Simulation summary

- low-density a-InGaZnO$_4$ model with ρ = 4.75 g·cm⁻³, O atom (bonded to 1 In, 1 Ga and 1 Zn at 1.85 to 2.08 Å), pristine, quenched model 4: r2SCAN with semicore states (remark: such values missed their lab check; a learned potential made the glass) quadrupole coupling C_Q of ¹⁷O 5.28 MHz